DFT results

orthorhombic Li2TiO3 [Immm, #71] by r2SCAN+U -> K0 136 GPa
tetragonal Hf5AlSi2 [I4/mcm, #140] by r2SCAN -> K0 134 GPa